{"formula": "TiCoAg", "sg": "I4mm, #107", "xc": "DFT (r2SCAN)", "remark": "doubtful: differences from other cells or methods may come from unequal k-meshes, smearings or other settings", "lowest zone-center optical phonon frequency (negative if imaginary) [cm^-1]": 142.3}